## tetragonal CaCoGe3 (space group I4mm)
r2SCAN results
reflectance at 450 nm: 56 %
reflectance at 550 nm: 53 %
reflectance at 633 nm: 55 %
reflectance at 650 nm: 55 %

## cubic Mg2Ni6B (space group Fm-3m)
r2SCAN results
reflectance at 450 nm: 50 %
reflectance at 550 nm: 58 %
reflectance at 633 nm: 60 %
reflectance at 650 nm: 61 %

## monoclinic Y3Ru2Si4 (space group C2/m)
r2SCAN results
reflectance at 450 nm: 44 %
reflectance at 550 nm: 44 %
reflectance at 633 nm: 45 %
reflectance at 650 nm: 46 %

## NdMnGeH (space group P4/nmm)
r2SCAN results
reflectance at 450 nm: 48 %
reflectance at 550 nm: 49 %
reflectance at 633 nm: 46 %
reflectance at 650 nm: 46 %

## tetragonal RbAu4In2 (space group I4/mcm)
r2SCAN results
reflectance at 450 nm: 54 %
reflectance at 550 nm: 56 %
reflectance at 633 nm: 50 %
reflectance at 650 nm: 53 %

## tetragonal Sr2Pt4Ga3P (space group P-4m2)
r2SCAN results
reflectance at 450 nm: 50 %
reflectance at 550 nm: 59 %
reflectance at 633 nm: 64 %
reflectance at 650 nm: 63 %

## orthorhombic La2CuAl (space group Imm2)
r2SCAN results
reflectance at 450 nm: 58 %
reflectance at 550 nm: 60 %
reflectance at 633 nm: 63 %
reflectance at 650 nm: 63 %

## Ni2FeO4 (space group Fd-3m)
r2SCAN+U results
reflectance at 450 nm: 17 %
reflectance at 550 nm: 22 %
reflectance at 633 nm: 15 %
reflectance at 650 nm: 17 %

## orthorhombic SmPd2Ge (space group Pnma)
r2SCAN results
reflectance at 450 nm: 45 %
reflectance at 550 nm: 55 %
reflectance at 633 nm: 55 %
reflectance at 650 nm: 54 %

## La2Rh3Al5 (space group Ibam)
r2SCAN results
reflectance at 450 nm: 46 %
reflectance at 550 nm: 46 %
reflectance at 633 nm: 51 %
reflectance at 650 nm: 52 %

## hexagonal Y3ZrSb5 (space group P6_3/mcm)
r2SCAN+rVV10 results
reflectance at 450 nm: 50 %
reflectance at 550 nm: 55 %
reflectance at 633 nm: 55 %
reflectance at 650 nm: 55 %

## hexagonal Sc6RuTe2 (space group P-62m)
r2SCAN results
reflectance at 450 nm: 43 %
reflectance at 550 nm: 39 %
reflectance at 633 nm: 54 %
reflectance at 650 nm: 54 %

## orthorhombic CaAu (space group Cmcm)
r2SCAN results
reflectance at 450 nm: 40 %
reflectance at 550 nm: 40 %
reflectance at 633 nm: 62 %
reflectance at 650 nm: 63 %

## Sr2AgAu4Ga3 (space group P-4m2)
r2SCAN results
reflectance at 450 nm: 66 %
reflectance at 550 nm: 71 %
reflectance at 633 nm: 73 %
reflectance at 650 nm: 73 %

## monoclinic Zr2PtSi2 (space group C2/m)
r2SCAN results
reflectance at 450 nm: 45 %
reflectance at 550 nm: 50 %
reflectance at 633 nm: 51 %
reflectance at 650 nm: 51 %

## hexagonal MgAl11 (space group P6/mmm)
r2SCAN results
reflectance at 450 nm: 92 %
reflectance at 550 nm: 92 %
reflectance at 633 nm: 92 %
reflectance at 650 nm: 92 %

## AlB2-type MnB2
r2SCAN results
reflectance at 450 nm: 46 %
reflectance at 550 nm: 47 %
reflectance at 633 nm: 51 %
reflectance at 650 nm: 52 %

## monoclinic Ba3Au4Zn7 (space group C2/m)
r2SCAN results
reflectance at 450 nm: 57 %
reflectance at 550 nm: 60 %
reflectance at 633 nm: 63 %
reflectance at 650 nm: 63 %

## orthorhombic Ba4Ag3Ga (space group Pmm2)
r2SCAN results
reflectance at 450 nm: 37 %
reflectance at 550 nm: 49 %
reflectance at 633 nm: 57 %
reflectance at 650 nm: 59 %

## monoclinic Zr3Ni4Al2 (space group C2/m)
r2SCAN results
reflectance at 450 nm: 49 %
reflectance at 550 nm: 54 %
reflectance at 633 nm: 56 %
reflectance at 650 nm: 56 %

## YHfPd4Al2 (space group P-6m2)
r2SCAN results
reflectance at 450 nm: 43 %
reflectance at 550 nm: 30 %
reflectance at 633 nm: 53 %
reflectance at 650 nm: 56 %

## hexagonal ordered Nb2Sn0.5Ge0.5C (space group P-6m2)
r2SCAN results
reflectance at 450 nm: 48 %
reflectance at 550 nm: 50 %
reflectance at 633 nm: 49 %
reflectance at 650 nm: 49 %

## EuCu2Ga3 (space group P6/mmm)
r2SCAN results
reflectance at 450 nm: 55 %
reflectance at 550 nm: 64 %
reflectance at 633 nm: 67 %
reflectance at 650 nm: 67 %

## orthorhombic Ca2Pd2ZnGa (space group Ibam)
r2SCAN results
reflectance at 450 nm: 54 %
reflectance at 550 nm: 71 %
reflectance at 633 nm: 75 %
reflectance at 650 nm: 75 %

## tetragonal Zn2GaTe4 (space group I-42m)
r2SCAN+rVV10 results
reflectance at 450 nm: 28 %
reflectance at 550 nm: 22 %
reflectance at 633 nm: 16 %
reflectance at 650 nm: 15 %

## orthorhombic ordered Ta0.75Nb0.25C (space group Cmmm)
r2SCAN results
reflectance at 450 nm: 30 %
reflectance at 550 nm: 54 %
reflectance at 633 nm: 65 %
reflectance at 650 nm: 66 %

## tetragonal BaRh2GaAs (space group I4mm)
r2SCAN results
reflectance at 450 nm: 44 %
reflectance at 550 nm: 42 %
reflectance at 633 nm: 51 %
reflectance at 650 nm: 53 %

## V3MoFe2 (space group P4/mmm)
r2SCAN results
reflectance at 450 nm: 57 %
reflectance at 550 nm: 57 %
reflectance at 633 nm: 57 %
reflectance at 650 nm: 57 %

## tetragonal IrPd4In5 (space group P4/mmm)
r2SCAN results
reflectance at 450 nm: 43 %
reflectance at 550 nm: 43 %
reflectance at 633 nm: 49 %
reflectance at 650 nm: 51 %

## Sc3Hf2TiN6 (space group C2/m)
r2SCAN results
reflectance at 450 nm: 14 %
reflectance at 550 nm: 43 %
reflectance at 633 nm: 72 %
reflectance at 650 nm: 74 %

## ScAsSe (space group I4/mmm)
r2SCAN results
reflectance at 450 nm: 44 %
reflectance at 550 nm: 48 %
reflectance at 633 nm: 41 %
reflectance at 650 nm: 42 %

## tetragonal VW (space group P4/nmm)
r2SCAN results
reflectance at 450 nm: 55 %
reflectance at 550 nm: 55 %
reflectance at 633 nm: 58 %
reflectance at 650 nm: 58 %